* Br4HgPb2 (space group C2/m), (001) facet, slab thickness = 7.2 Å: HSE12s theoretical smallest direct gap 2.172 eV
* As3Ga5NP (space group Imm2), (010) facet, slab thickness = 7.6 Å: r²SCAN theoretical smallest direct gap 0.480 eV
* Br5InK4 (space group I4/m), (001) facet, slab thickness = 9.8 Å: r²SCAN theoretical smallest direct gap 3.468 eV
* Mo5Se8Te2 (space group Cm), nanosheet, number of layers: 1: HSE theoretical smallest direct gap 1.851 eV
* CaMg5Se6 (space group C2/m), (010) facet, slab thickness = 11.7 Å: HSE theoretical smallest direct gap 1.909 eV
* Ag2CdSeSiTe3 (space group Cm), (010) facet, slab thickness = 17.5 Å: r²SCAN theoretical smallest direct gap 1.009 eV
* F8MgY2 (space group C2/m): LDA theoretical smallest direct gap 7.059 eV
* BiScTe3 (space group R3m), sheet, 2 layers: GW (G₀W₀@r2SCAN) (remark: doubtful) theoretical smallest direct gap 0.413 eV
* MoSeTe (space group Imm2): HISS theoretical smallest direct gap 1.503 eV
* Ba2Se3 (space group I4_1md), (110) facet, slab thickness = 10.7 Å: HISS+SOC theoretical smallest direct gap 2.352 eV
* Cd2OSe (space group I-42d), (110) surface, 3.9 Å film: HISS theoretical smallest direct gap 3.374 eV
* HgNa2Se4Sn (space group I-4): HSE theoretical smallest direct gap 1.986 eV, hole mass (harmonic mean over directions) 0.573 m_e
* AsRhTi, (110)-oriented slab, ~8 Å thick, indexed on the ordered crystal's axes, outermost As replaced by P: GGA-PBEsol (remark: doubtful: the gap is so narrow that the bands may be crossed or inverted) theoretical smallest direct gap 0.083 eV
* CaS5Sn2 (space group Pmmn), nanosheet, number of layers: 1: HSE06+D3(BJ) theoretical smallest direct gap 2.390 eV, hole mass (harmonic mean over directions) 0.645 m_e
* MgSSeZn (space group R3m), (11-20) facet, slab thickness = 4.0 Å: r²SCAN theoretical smallest direct gap 3.514 eV
* CdSe3Te2Zn4 (space group Imm2), (010) facet, slab thickness = 4.2 Å: GGA-PBEsol theoretical smallest direct gap 1.659 eV
* Na3ScBr6 (space group P-31c): HSE12 theoretical smallest direct gap 5.356 eV
* Cl3CsK2 (space group Immm), (010) facet, slab thickness = 9.8 Å: vdW-DF-C09 theoretical smallest direct gap 5.070 eV
* FH2K2Rb (space group I4/mmm), (110) facet, slab thickness = 11.2 Å: revTPSS theoretical smallest direct gap 3.368 eV
* Cd3S2Te (space group Fdd2), (010) facet, slab thickness = 19.2 Å: r²SCAN theoretical smallest direct gap 1.540 eV
* CdHgTe2 (space group I-42d), (110) facet, slab thickness = 9.2 Å: r2SCAN+D3(BJ)-ATM theoretical smallest direct gap 1.329 eV
* Na3BrI2 (space group Immm), (100) surface, 11.0 Å film: rSCAN theoretical smallest direct gap 3.865 eV
* MgO4Sn3 (space group C2/m), nanosheet, number of layers: 1: HSEsol theoretical smallest direct gap 3.106 eV
* CdPb2Se3 (space group P-3m1), (10-10) facet, slab thickness = 14.6 Å: GGA-PBEsol theoretical smallest direct gap 0.889 eV